First-principles data

TaTe2, sheet / PBEsol / D(E) averaged from about 0.2 eV below to about 0.2 eV above E$_{F}$ 0.680 states/eV per atom / average in-plane Young's modulus Y$_{2D}$ 61.22 N/m
CuIrSc$_{4}$Zn$_{2}$ [R$\bar{3}$m], on the lattice of Lu4IrCuZn2 / PBEsol / D(E) averaged from about 0.2 eV below to about 0.2 eV above E$_{F}$ 0.594 states/eV per atom
Ge$_{2}$Pd$_{3}$PtSi$_{2}$ [Pm], +6.75% shear strain between [010] and [001] / revTPSS / D(E) averaged from about 0.2 eV below to about 0.2 eV above E$_{F}$ 0.274 states/eV per atom
CdCu$_{6}$Li [P4/mmm] / LAK / D(E) averaged from about 0.2 eV below to about 0.2 eV above E$_{F}$ 0.295 states/eV per atom
CoZnAsBr [R3m] / PBE / D(E) averaged from about 0.2 eV below to about 0.2 eV above E$_{F}$ 0.353 states/eV per atom / average electron speed at the Fermi level 3.505 10⁵ m/s
Au$_{4}$ClN [I$\bar{4}$m2] / LDA / D(E) averaged from about 0.2 eV below to about 0.2 eV above E$_{F}$ 0.200 states/eV per atom
Co$_{3}$NiSi$_{4}$ [R3], at 3 GPa / LDA / D(E) averaged from about 0.2 eV below to about 0.2 eV above E$_{F}$ 0.377 states/eV per atom
Hf2Zr2CN3 [Imm2], +2% biaxial strain in the (010) plane / PBE / D(E) averaged from about 0.2 eV below to about 0.2 eV above E$_{F}$ 0.271 states/eV per atom
CuOSSr [Cmcm] / PBEsol / D(E) averaged from about 0.2 eV below to about 0.2 eV above E$_{F}$ 0.185 states/eV per atom / Hill shear modulus 31.43 GPa / polycrystalline Young's modulus (Hill) 80.83 GPa
CN$_{2}$Nb$_{2}$Ti [P$\bar{3}$m1] / LDA (VWN) / D(E) averaged from about 0.2 eV below to about 0.2 eV above E$_{F}$ 0.438 states/eV per atom
PdPtSi$_{2}$ [Pmc2$_{1}$], +3% shear strain between [010] and [100] / SCAN / D(E) averaged from about 0.2 eV below to about 0.2 eV above E$_{F}$ 0.245 states/eV per atom
Al$_{4}$CuRh [Cmmm], at 15 GPa / PBEsol / D(E) averaged from about 0.2 eV below to about 0.2 eV above E$_{F}$ 0.377 states/eV per atom
CaBi2Pb [P4/mmm] / TPSS / D(E) averaged from about 0.2 eV below to about 0.2 eV above E$_{F}$ 0.585 states/eV per atom / average electron speed at the Fermi level 6.900 10⁵ m/s
AsIn$_{3}$NP [P3m1], +4.5% biaxial strain in the (0001) plane / PBE / D(E) averaged from about 0.2 eV below to about 0.2 eV above E$_{F}$ 0.092 states/eV per atom / average in-plane stress (tensile positive) 4.494 GPa
Cr$_{2}$I$_{2}$OTe [Pmm2] / PBE / D(E) averaged from about 0.2 eV below to about 0.2 eV above E$_{F}$ 0.550 states/eV per atom / spin polarisation of the electronic states near the Fermi level 89.40 % / maximum site-projected spin moment 3.141 Bohr magnetons
BCuSi [P6$_{3}$/mmc] / PBEsol / D(E) averaged from about 0.2 eV below to about 0.2 eV above E$_{F}$ 0.155 states/eV per atom
TaW$_{4}$ [C2/m], +2.4% biaxial strain in the (001) plane / PBEsol / D(E) averaged from about 0.2 eV below to about 0.2 eV above E$_{F}$ 0.384 states/eV per atom / energy difference ΔE with respect to the unstrained lattice 27.25 meV per atom / average in-plane stress (tensile positive) 11.20 GPa
YB6 [Pm-3m], +2.25% biaxial strain in the (111) plane, other dimensions held / PBEsol / D(E) averaged from about 0.2 eV below to about 0.2 eV above E$_{F}$ 0.126 states/eV per atom / energy difference ΔE with respect to the unstrained lattice 10.50 meV per atom / average in-plane stress (tensile positive) 7.791 GPa
PdTe$_{4}$Zr [P2/m] / rev-vdW-DF2 / D(E) averaged from about 0.2 eV below to about 0.2 eV above E$_{F}$ 0.552 states/eV per atom
ordered Zr$_{0.5}$Ti$_{0.5}$ [Pm$\bar{3}$m] / PBE / D(E) averaged from about 0.2 eV below to about 0.2 eV above E$_{F}$ 2.193 states/eV per atom / average electron speed at the Fermi level 3.033 10⁵ m/s
HgSe$_{3}$Zn$_{2}$ [Immm] / PBE / D(E) averaged from about 0.2 eV below to about 0.2 eV above E$_{F}$ 0.373 states/eV per atom
CoFe [Cmmm], -3% biaxial strain in the (001) plane / PBEsol / D(E) averaged from about 0.2 eV below to about 0.2 eV above E$_{F}$ 0.944 states/eV per atom / spin polarisation of the electronic states near the Fermi level -57.35 % / maximum site-projected spin moment 2.459 Bohr magnetons / average in-plane stress (tensile positive) -14.25 GPa [measured: unstrained CoFe (Pm-3m): ordered moment 2.9 μB (for Fe, ordered alloy, neutron diffraction and magnetometer)]
FeI2, sheet / LDA / D(E) averaged from about 0.2 eV below to about 0.2 eV above E$_{F}$ 1.388 states/eV per atom / spin polarisation of the electronic states near the Fermi level -99.81 % / maximum site-projected spin moment 3.415 Bohr magnetons
SiGe [I-4m2] / optB86b-vdW / D(E) averaged from about 0.2 eV below to about 0.2 eV above E$_{F}$ 0.372 states/eV per atom / average electron speed at the Fermi level 12.89 10⁵ m/s
ZrTi3Si2Ge2 [Pm], -1.6% biaxial strain in the (010) plane / PBE / D(E) averaged from about 0.2 eV below to about 0.2 eV above E$_{F}$ 0.433 states/eV per atom / energy difference ΔE with respect to the unstrained lattice 6.907 meV per atom / average in-plane stress (tensile positive) -4.253 GPa
Pd2Si [P63/mmc], on the lattice of Ni2Si / LDA / D(E) averaged from about 0.2 eV below to about 0.2 eV above E$_{F}$ 0.307 states/eV per atom
C$_{2}$Ti$_{3}$ [R3m], +3% biaxial strain in the (0001) plane, other dimensions held / optB86b-vdW / D(E) averaged from about 0.2 eV below to about 0.2 eV above E$_{F}$ 0.470 states/eV per atom
MnO$_{2}$Zn [Pmc2$_{1}$], -1% biaxial strain in the (001) plane / optB88-vdW (remark: doubtful) / D(E) averaged from about 0.2 eV below to about 0.2 eV above E$_{F}$ 0.054 states/eV per atom / spin polarisation of the electronic states near the Fermi level 74.13 %
InMnNiPt [F$\bar{4}$3m] / revTPSS / D(E) averaged from about 0.2 eV below to about 0.2 eV above E$_{F}$ 0.580 states/eV per atom / average electron speed at the Fermi level 5.602 10⁵ m/s / spin polarisation of the electronic states near the Fermi level -30.01 % / maximum site-projected spin moment 3.710 Bohr magnetons
AuBi$_{4}$Rh [I422] / SCAN / D(E) averaged from about 0.2 eV below to about 0.2 eV above E$_{F}$ 0.506 states/eV per atom
HfN$_{2}$V [P$\bar{6}$m2], -1.2% biaxial strain in the (0001) plane / PBEsol / D(E) averaged from about 0.2 eV below to about 0.2 eV above E$_{F}$ 0.384 states/eV per atom / average electron speed at the Fermi level 3.460 10⁵ m/s / energy difference ΔE with respect to the unstrained lattice 5.624 meV per atom / average in-plane stress (tensile positive) -7.784 GPa
As$_{2}$Cu$_{4}$K [R$\bar{3}$m], +1.5% biaxial strain in the (0001) plane / PBE / D(E) averaged from about 0.2 eV below to about 0.2 eV above E$_{F}$ 0.306 states/eV per atom / energy difference ΔE with respect to the unstrained lattice 4.232 meV per atom / average in-plane stress (tensile positive) 2.491 GPa